Formula, Symmetry, System, Theory, Remark, Result
In2NiPd, "P4/mmm, #123", -, HSE06, without LO-TO splitting, ω_max(Γ) 188 cm⁻¹
titanium nitride, -, "+2% biaxial strain in (111), no Poisson relaxation", r2SCAN, -, lowest zone-centre optic mode frequency (negative when imaginary) 475.6 cm⁻¹